Simulation summary

cubic VMo (space group Pm-3m, cubic)
functional: HSE12
remark: doubtful: it includes the strain energy of another functional's geometry
enthalpy of mixing ΔH_mix with respect to pure Im-3m molybdenum and Im-3m vanadium: -154.4 meV atom⁻¹